Calculated properties

Formula & System & Theory & Remark & Result \\
\hline
aqueous cleavage of the Si-C bond of Si(OH)2-CH2 in the ring Si(OH)2CH2(SiH2CH2)2 (a cluster model of SiC or SiCO) by F⁻ & associative pathway, 3 additional explicit waters, etchant concentration 1 mol/L & ωB97M-V/SMD//B3LYP-D4 & this method missed its lab check; the change with temperature is unreliable & effective activation Gibbs energy at 80 °C (maximum rise above the lowest preceding minimum, reactants included) 156.5 kJ mol⁻¹; log10(k$_{Eyring}$/s⁻¹) per bond at 80 °C with 1 mol/L etchant -10.3 \\
the aqueous cleavage of the Si-O bond of SiH(OSiH3)2-OSiH3 (a cluster model of hydrogen silsesquioxane) by OH⁻ & 3 further explicit waters, etchant at 1 mol/L, associative path & ωB97M-V/SMD//B3LYP-D4 & this method missed its lab check; the change with temperature is unreliable & effective activation Gibbs energy at 80 °C (maximum rise above the lowest preceding minimum, reactants included) 49.7 kJ mol⁻¹; log10(k$_{Eyring}$/s⁻¹) per bond at 80 °C with 1 mol/L etchant 5.5 \\
the aqueous cleavage of the Si-N bond of Si(NH2)2(OH)-NHSiH3 (a cluster model of silicon nitride) by HF with H3O⁺ & 3 further explicit waters, etchant at 1 mol/L, its parts already together, associative path & ωB97M-V/SMD//B3LYP-D4 & this method missed its lab check; the change with temperature is unreliable; probably overstates the barrier, as another protonated group would leave first; ωB97M-V's Si-N barriers are far below those from measured etch rates & effective activation Gibbs energy at 80 °C (maximum rise above the lowest preceding minimum, reactants included) 35.1 kJ mol⁻¹; decadic logarithm of the Eyring–Polanyi rate per bond in s⁻¹ at 80 °C with the pre-formed etchant complex at 1 mol dm⁻³ 7.7 \\
the aqueous cleavage of the Si-Si bond of SiH2(OH)-SiH2BH3⁻ (a cluster model of boron-doped silicon) by water & 3 further explicit waters, in pure water, direct path with no adduct & ωB97M-V/SMD//B3LYP-D4 & this method missed its lab check; the change with temperature is unreliable & effective activation Gibbs energy at 80 °C (maximum rise above the lowest preceding minimum, reactants included) 187.3 kJ mol⁻¹; log10 of the reaction rate per bond in 1/s from the Eyring equation for pure water at 80 °C -14.8; effective activation Gibbs energy at 160 °C (maximum rise above the lowest preceding minimum, reactants included) 203.0 kJ mol⁻¹; log10 of the reaction rate per bond in 1/s from the Eyring equation for pure water at 160 °C -11.5 \\
the aqueous cleavage of the Si-Si bond of Si(SiH3)(PH2)(OH)-SiH3 (a cluster model of silicon with phosphorus) by water & 3 further explicit waters, in pure water, associative path & ωB97M-V/SMD//B3LYP-D4 & this method missed its lab check; the change with temperature is unreliable & effective activation Gibbs energy at 80 °C (maximum rise above the lowest preceding minimum, reactants included) 118.7 kJ mol⁻¹; log10 of the reaction rate per bond in 1/s from the Eyring equation for pure water at 80 °C -4.7; effective activation Gibbs energy at 160 °C (maximum rise above the lowest preceding minimum, reactants included) 133.0 kJ mol⁻¹; log10 of the reaction rate per bond in 1/s from the Eyring equation for pure water at 160 °C -3.1 \\
aqueous oxidation of the Si-H bond of Si(OSiH3)(SiH3)(OH)-H (a cluster model of silicon with oxygen) by H2O2 & multistep oxidation in 1 M etchant with 3 extra explicit solvent waters & ωB97M-V/SMD//B3LYP-D4 & this method missed its lab check; the change with temperature is unreliable & effective activation Gibbs energy at 80 °C (maximum rise above the lowest preceding minimum, reactants included) 131.0 kJ mol⁻¹; log10(k$_{Eyring}$/s⁻¹) per bond at 80 °C with 1 mol/L etchant -6.5 \\
GeH$_2$(OH)–SGeH$_3$ + H$_3$O⁺(aq) (Ge–S acid hydrolysis, GeS$_2$ cluster model) & microsolvated by 3 additional H2O, c(etchant) = 1 mol/L, direct path without an adduct & ωB97M-V/SMD//B3LYP-D4 & this method missed its lab check; the change with temperature is unreliable; probably too high, as the hydronium must stay beside the bond & effective activation Gibbs energy at 80 °C (maximum rise above the lowest preceding minimum, reactants included) 115.3 kJ mol⁻¹; log10(k$_{Eyring}$/s⁻¹) per bond at 80 °C with 1 mol/L etchant -4.2; effective activation Gibbs energy at 160 °C (maximum rise above the lowest preceding minimum, reactants included) 130.6 kJ mol⁻¹; log10(k$_{Eyring}$/s⁻¹) per bond at 160 °C with 1 mol/L etchant -2.8 \\
the aqueous cleavage of the Si-O bond of Si(CH3)(OH)2-OSiH3 (a cluster model of a low-k organosilicate) by H3PO4 & 3 further explicit waters, etchant at 1 mol/L, associative path & ωB97M-V/SMD//B3LYP-D4 & this method missed its lab check; the change with temperature is unreliable & effective activation Gibbs energy at 80 °C (maximum rise above the lowest preceding minimum, reactants included) 97.0 kJ mol⁻¹; log10(k$_{Eyring}$/s⁻¹) per bond at 80 °C with 1 mol/L etchant -1.5; effective activation Gibbs energy at 160 °C (maximum rise above the lowest preceding minimum, reactants included) 114.1 kJ mol⁻¹; log10(k$_{Eyring}$/s⁻¹) per bond at 160 °C with 1 mol/L etchant -0.8 \\
cleavage of the Si-N bond in Si(NH$_2$)$_2$(OH)-NHSiH$_3$ (Si3N4 cluster model) by aqueous HF in the presence of acetic acid & explicit solvation by 3 extra waters, 1 molar etchant in preassociated form, associative channel & ωB97M-V/SMD//B3LYP-D4 & this method missed its lab check; the change with temperature is unreliable; probably overstates the barrier, as another protonated group would leave first; a lower path may exist; ωB97M-V's Si-N barriers are far below those from measured etch rates & maximum Gibbs energy rise from the reactants or any on- or off-path minimum to a later transition state at 80 °C 72.8 kJ mol⁻¹; decadic logarithm of the Eyring–Polanyi rate per bond in s⁻¹ at 80 °C with the pre-formed etchant complex at 1 mol dm⁻³ 2.1 \\
Si–N bond cleavage by aqueous OH⁻ in the silicon nitride cluster model SiF$_3$-NHSiH$_3$ & associative pathway, 3 additional explicit waters, etchant concentration 1 mol/L & ωB97M-V/SMD//B3LYP-D4 & this method missed its lab check; the change with temperature is unreliable; ωB97M-V's Si-N barriers are far below those from measured etch rates & effective activation Gibbs energy at 80 °C (maximum rise above the lowest preceding minimum, reactants included) 64.9 kJ mol⁻¹; log10(k$_{Eyring}$/s⁻¹) per bond at 80 °C with 1 mol/L etchant 3.3 \\
rupture of the Si–Cl bond in SiCl$_2$(OH)-Cl by hydrolysis in aqueous medium with HF as promoter & associative pathway, 3 additional explicit waters, etchant concentration 1 mol/L & ωB97M-V/SMD//B3LYP-D4 & this method missed its lab check; the change with temperature is unreliable & maximum Gibbs energy rise from the reactants or any on- or off-path minimum to a later transition state at 80 °C 58.9 kJ mol⁻¹; log10(k$_{Eyring}$/s⁻¹) per bond at 80 °C with 1 mol/L etchant 4.2 \\
the aqueous cleavage of the Si-N bond of Si(OH)3-NH2 (a cluster model of silicon nitride) by water (helped by H2PO4⁻) & 3 further explicit waters, etchant at 1 mol/L, associative path & ωB97M-V/SMD//B3LYP-D4 & this method missed its lab check; the change with temperature is unreliable; ωB97M-V's Si-N barriers are far below those from measured etch rates & effective activation Gibbs energy at 80 °C (maximum rise above the lowest preceding minimum, reactants included) 33.8 kJ mol⁻¹; log10(k$_{Eyring}$/s⁻¹) per bond at 80 °C with 1 mol/L etchant 7.9; effective activation Gibbs energy at 160 °C (maximum rise above the lowest preceding minimum, reactants included) 49.8 kJ mol⁻¹; log10(k$_{Eyring}$/s⁻¹) per bond at 160 °C with 1 mol/L etchant 6.9 \\
aqueous SiF$_3$-CH(SiH$_3$)$_2$ + HF$_2$⁻ reaction (Si-C bond broken, SiC or SiCO cluster model) & associative pathway, 3 additional explicit waters, etchant concentration 1 mol/L & ωB97M-V/SMD//B3LYP-D4 & this method missed its lab check; the change with temperature is unreliable & effective activation Gibbs energy at 80 °C (maximum rise above the lowest preceding minimum, reactants included) 104.5 kJ mol⁻¹; log10(k$_{Eyring}$/s⁻¹) per bond at 80 °C with 1 mol/L etchant -2.6 \\
the aqueous cleavage of the Ge-H bond of GeH(SiH3)F-H (a cluster model of SiGe) by HF2⁻ & 3 further explicit waters, etchant at 1 mol/L, associative path & ωB97M-V/SMD//B3LYP-D4 & this method missed its lab check; the change with temperature is unreliable; ωB97M-V's barriers for Ge and SiGe are far above those from measured etch rates & effective activation Gibbs energy at 80 °C (maximum rise above the lowest preceding minimum, reactants included) 126.1 kJ mol⁻¹; log10(k$_{Eyring}$/s⁻¹) per bond at 80 °C with 1 mol/L etchant -5.8 \\
Si-Si oxidation in the Si(OH)$_3$-SiH$_3$ silicon cluster model by HOCl(aq) & concerted oxidation with 3 additional explicit waters, etchant concentration 1 mol L⁻¹ & ωB97M-V/SMD//B3LYP-D4 & this method missed its lab check; the change with temperature is unreliable & effective activation Gibbs energy at 80 °C (maximum rise above the lowest preceding minimum, reactants included) 86.4 kJ mol⁻¹; log10(k$_{Eyring}$/s⁻¹) per bond at 80 °C with 1 mol/L etchant 0.1 \\
attack of HF(aq) that breaks the Si–N bond of Si(NH$_2$)$_2$F-NHSiH$_3$ (a cluster representing silicon nitride) & associative pathway, 6 additional explicit waters, etchant concentration 1 mol/L & ωB97M-V/SMD//B3LYP-D4 & this method missed its lab check; the change with temperature is unreliable; probably overstates the barrier, as another protonated group would leave first; ωB97M-V's Si-N barriers are far below those from measured etch rates & effective activation Gibbs energy at 80 °C (maximum rise above the lowest preceding minimum, reactants included) 52.9 kJ mol⁻¹; log10(k$_{Eyring}$/s⁻¹) per bond at 80 °C with 1 mol/L etchant 5.0 \\
the aqueous oxidation of the Si-Si bond of Si(OSiH3)3-SiH3 (a cluster model of silicon under its native oxide) by HO2⁻ & 3 further explicit waters, etchant at 1 mol/L, multistep oxidation & ωB97M-V/SMD//B3LYP-D4 & this method missed its lab check; the change with temperature is unreliable; rough, as its top isn't a saddle & effective activation Gibbs energy at 80 °C (maximum rise above the lowest preceding minimum, reactants included) 47.0 kJ mol⁻¹; log10(k$_{Eyring}$/s⁻¹) per bond at 80 °C with 1 mol/L etchant 5.9 \\
H$_3$PO$_4$-facilitated water attack on cluster-modeled SiO$_2$ (Si(OSiH$_3$)$_2$F-OSiH$_3$) with Si-O bond rupture in an aqueous medium & associative pathway, 3 additional explicit waters, etchant concentration 1 mol/L & ωB97M-V/SMD//B3LYP-D4 & this method missed its lab check; the change with temperature is unreliable & effective activation Gibbs energy at 80 °C (maximum rise above the lowest preceding minimum, reactants included) 79.8 kJ mol⁻¹; log10(k$_{Eyring}$/s⁻¹) per bond at 80 °C with 1 mol/L etchant 1.1; effective activation Gibbs energy at 160 °C (maximum rise above the lowest preceding minimum, reactants included) 98.2 kJ mol⁻¹; log10(k$_{Eyring}$/s⁻¹) per bond at 160 °C with 1 mol/L etchant 1.1 \\
aqueous oxidation of the Si-Si bond of SiH2(OH)-SiH2BH3⁻ (a cluster model of boron-doped silicon) by HO2⁻ & multistep oxidation in 1 M etchant with 3 extra explicit solvent waters & ωB97M-V/SMD//B3LYP-D4 & this method missed its lab check; the change with temperature is unreliable; continuum solvation is poor at so high a charge & effective activation Gibbs energy at 80 °C (maximum rise above the lowest preceding minimum, reactants included) 64.7 kJ mol⁻¹; log10(k$_{Eyring}$/s⁻¹) per bond at 80 °C with 1 mol/L etchant 3.3 \\
aqueous-phase HF$_2$⁻ attack cleaving the Si–O linkage of a SiF$_3$-OB(OH)$_2$ cluster representing borosilicate glass & associative pathway, 3 additional explicit waters, etchant concentration 1 mol/L & ωB97M-V/SMD//B3LYP-D4 & this method missed its lab check; the change with temperature is unreliable & effective activation Gibbs energy at 80 °C (maximum rise above the lowest preceding minimum, reactants included) 27.8 kJ mol⁻¹; log10(k$_{Eyring}$/s⁻¹) per bond at 80 °C with 1 mol/L etchant 8.8 \\
aqueous cleavage of the Si-O bond of SiH2(OSiH3)-OSiH3 (a cluster model of hydrogen silsesquioxane) by acid hydrolysis with H3O⁺ & associative pathway, 3 additional explicit waters, etchant concentration 1 mol/L & ωB97M-V/SMD//B3LYP-D4 & this method missed its lab check; the change with temperature is unreliable; probably too high, as the hydronium must stay beside the bond & effective activation Gibbs energy at 80 °C (maximum rise above the lowest preceding minimum, reactants included) 92.1 kJ mol⁻¹; log10(k$_{Eyring}$/s⁻¹) per bond at 80 °C with 1 mol/L etchant -0.8; effective activation Gibbs energy at 160 °C (maximum rise above the lowest preceding minimum, reactants included) 108.0 kJ mol⁻¹; log10(k$_{Eyring}$/s⁻¹) per bond at 160 °C with 1 mol/L etchant -0.1 \\
the aqueous cleavage of the Si-O bond of Si(OH)3-OSn(OH)3 (a cluster model of a silicate of Sn) by F⁻ & 3 further explicit waters, etchant at 1 mol/L, associative path & ωB97M-V/SMD//B3LYP-D4 & this method missed its lab check; the change with temperature is unreliable; the metal has fewer neighbors than in many solids, so may react far more easily than its film; the metal may hold too few waters; forms with a further bridge, which can be much lower, were left out & effective activation Gibbs energy at 80 °C (maximum rise above the lowest preceding minimum, reactants included) 62.8 kJ mol⁻¹; log10(k$_{Eyring}$/s⁻¹) per bond at 80 °C with 1 mol/L etchant 3.6 \\
the aqueous oxidation of the Si-H bond of Si(AsH2)(SiH3)(OH)-H (a cluster model of silicon with arsenic) by HO2⁻ & 3 further explicit waters, etchant at 1 mol/L, multistep oxidation & ωB97M-V/SMD//B3LYP-D4 & this method missed its lab check; the change with temperature is unreliable; probably too high, as this functional overestimates saddles with a long O-O bond & effective activation Gibbs energy at 80 °C (maximum rise above the lowest preceding minimum, reactants included) 76.4 kJ mol⁻¹; log10(k$_{Eyring}$/s⁻¹) per bond at 80 °C with 1 mol/L etchant 1.6 \\
aqueous-phase H$_2$O$_2$ oxidation of the Ge-H bond in the GeH(GeH$_3$)$_2$-H cluster model of Ge & concerted oxidation with 4 additional explicit waters, etchant concentration 1 mol L⁻¹ & ωB97M-V/SMD//B3LYP-D4 & this method missed its lab check; the change with temperature is unreliable; B3LYP-D4 and ωB97M-V disagree, so the saddle may be misplaced; probably too high, as this functional overestimates saddles with a long O-O bond; ωB97M-V's barriers for Ge and SiGe are far above those from measured etch rates & effective activation Gibbs energy at 80 °C (maximum rise above the lowest preceding minimum, reactants included) 167.0 kJ mol⁻¹; log10(k$_{Eyring}$/s⁻¹) per bond at 80 °C with 1 mol/L etchant -11.8 \\